zinc-blende beryllium telluride, +1.5% biaxial strain in the (111) plane
functional: DFT (r2SCAN)
computed band-gap energy: 2.32 eV
measured: unstrained BeTe (F-43m): band gap = 2.8 eV